[r²SCAN] Li2SiO3 in #36: calculated band gap = 6.0 eV
[r²SCAN] Li2MgSi in #215: net moment = 0.0 μB per atom
[r²SCAN+rVV10] Ag3Hg2In3Te8 in P-4: volume = 34 Å³ per atom
[r²SCAN+rVV10] Cd5Te4Se in #156, B interstitial (remark: with one Cd atom pushed out of its site, may include the filling of a band): binding energy of one added B atom = -3.51 eV
[r²SCAN+rVV10] Pd2Se3 in R-3m: shear modulus = 28 GPa, Young's modulus = 74 GPa
[HSE06 with spin-orbit coupling] Ba2SrIn2O6 in #139: excess of the least direct gap over the band gap by HSE06 with spin-orbit coupling = 0.79 eV, narrowing of HSE06's band gap by spin-orbit coupling = 0.00 eV
[r²SCAN] ZnPSeS2 in C2/m: density = 3.60 g/cm³, energy above competing phases = 14 meV/atom, cohesive energy = 3.13 eV/atom
[r²SCAN+rVV10] cubic KTaO3: bulk modulus = 214 GPa [measured: bulk modulus = 230 GPa]
[r²SCAN+rVV10] K2UTeO7 in #14: net moment = 0.0 μB per atom
[r²SCAN+U] Sr4Ni3O9 in P321: energy of formation = -2.1 eV per atom
[r²SCAN+rVV10] Ba3As4 in #43: volume = 33 Å³ per atom
[r²SCAN] Ti3AlC4 in #221, O interstitial: change of the cell's net moment with one O atom added = 0.00 μB
[a search for hops corrected in HSE06 (with a learned potential, which alone relaxed some or all structures)] monoclinic HfO2: migration barrier for interstitial Cu along the easiest path, by HSE06 = 1.907 eV
[RPBE] K4CrO4 in #2, (10-1) slab, slab: large (remark: relaxed again into space group C2/c, with a volume 13% larger than its try's): adsorption energy of OH by RPBE = -1.44 eV, adsorption energy of OOH by RPBE = 1.63 eV, adsorption energy of OH less that of OOH by RPBE = -3.075 eV
[QSGW with the vertex] CdAlSbS in #160: band gap by QSGW with the vertex = 1.38 eV, least direct gap by QSGW with the vertex = 1.38 eV
[r²SCAN+rVV10] Ta4BTe8 in #55, (110) slab: surface energy = 0.4 J/m²
[r²SCAN] Ho4CdS2 in #63: energy of formation = -1.4 eV per atom
[r²SCAN] Ti3Be2 in #127, NSP calculation: calculated band gap = 0.0 eV
[OFR2] NiRh3 in #194: net moment = 0.7 μB per atom
[r²SCANh] Mg15HgZn8Se16S8 in #1: net moment = 0.0 μB per atom
[r²SCAN+rVV10] L-SbOF in Pnma, (101) surface: surface energy = 0.2 J/m²
[r²SCAN] Ca2BN in #12, neutral N monovacancy, N-rich growth conditions: defect formation energy = 3.5 eV
[r²SCAN+rVV10] CoSn3 in #64: largest atomic moment = 0.88 μB, magnetisation = 0.00 T, size of the spin polarisation at Fermi level = 0.00 %, lead of parallel spins over the best other order = -16 meV per magnetic atom
[r²SCAN] Nb3SnC in Cmcm: bulk modulus = 173 GPa
[r²SCAN+rVV10] Cd2Si2SbAs3 in #5, (101) slab: surface energy = 0.7 J/m²
[r²SCAN] BaBeSiO4 in #173, (10-10) slab: surface energy = 1.0 J/m²
[r²SCAN+rVV10] RbNd2AgS4 in #63: energy of formation = -1.9 eV per atom
[r²SCAN] BiMgSe2I in #12, (001) slab: surface energy = 0.1 J/m²
[r²SCAN] Ba2Gd2O5 in #99: calculated band gap = 2.7 eV
[r²SCAN] ZrTiMo in #74, (011) slab: surface energy = 2.3 J/m²
[r²SCAN] FeRh3 in #139: energy of formation = -0.1 eV per atom
[r²SCAN+rVV10] Y6TeO12 in #148: bulk modulus = 158 GPa